a-SiO2 slab with 4.1 surface OH per nm², reaction [C2H3O2]* + Zr(NMe2)4 → NMe2* + [C2H3O2]Zr(NMe2)3 (Zr(NMe2)4 = tetrakis(dimethylamido)zirconium) at a full inhibitor layer of acetic acid (bound by AcOH + OH* → C2H3O2* + H2O; 3.4 per nm²), at a gas pressure of 10 Pa, in a 1.45 nm² simulation cell | transition-state theory on optB88-vdW//r2SCAN+rVV10 (remark: not checked against measurements; one patch of a glass that a learned potential made; the slab has a lower form; with estimated vibrations) | Arrhenius-form activation energy for release of the gaseous product from the surface at 250 °C 1.15 eV | log10(k_des/s⁻¹) of the gaseous product at 250 °C 10.1